Simulation summary

crystal  space group  case  theory  remark  quadrupolar coupling constant χ of oxygen-17 [MHz]  spin density integrated over the atom's Voronoi cell [electrons]
ordered Hf0.5Zr0.5O2  Pc  scandium substitutional on hafnium adjacent to interstitial hydrogen (Sc_{Hf}–H_{i}), polar orthorhombic phase, Hf and Zr in alternate (001) planes, charge -1, spin 1/2, about C1 symmetry, nucleus: O with 1 H at 1.00 Å, 1 Sc at 2.16 Å, 1 Zr at 2.24 Å and 1 Hf at 2.28 Å, 3.42 Å from the atom with the most spin  r2SCAN on HSE06 geometries  this charge is never the stable one  -6.34  0.063
beta-Ga2O3  C2/m  Ti on Ga's site, charge 0, spin 1/2, on the Ga site with 6 O at a mean 2.00 Å, about Cs symmetry, nucleus: O with 2 Ga at 1.82 to 1.93 Å and 1 Ti at 2.01 Å, 2.01 Å from the atom with the most spin, mean of 2 alike  r2SCAN on HSE06 geometries  -  -3.77  0.019